Calculated properties

[ωB97M-V/SMD//B3LYP-D4] aqueous reaction in which the ClO⁻ anion oxidizes the germanium–silicon bond of the SiGe model cluster GeH2(OH)-SiH3, microsolvated by 3 additional H2O, c(etchant) = 1 mol/L, oxidation in multiple steps (remark: this method missed its lab check; the change with temperature is unreliable; only the oxidant's O transfer was searched, and its Cl transfer may be much faster; ωB97M-V's barriers for Ge and SiGe are far above those from measured etch rates): Gibbs energy of activation at 80 °C taken as the largest increase from the reactants or any preceding minimum = 56.3 kJ mol⁻¹, base-10 logarithm of the per-bond Eyring rate in s⁻¹ at 80 °C and an etchant concentration of 1 mol L⁻¹ = 4.5
[ωB97M-V/SMD//B3LYP-D4] NH3-facilitated splitting of the Si–N linkage of Si(NHSiH3)2(NH2)-NH2 (a molecular model of silicon nitride) by water in aqueous media, microsolvated by 3 extra waters, 1 mol/L etchant, associative route (remark: this method missed its lab check; the change with temperature is unreliable; ωB97M-V's Si-N barriers are far below those from measured etch rates): Gibbs energy of activation at 80 °C taken as the largest increase from the reactants or any preceding minimum = 85.6 kJ mol⁻¹, base-10 logarithm of the per-bond Eyring rate in s⁻¹ at 80 °C and an etchant concentration of 1 mol L⁻¹ = 0.2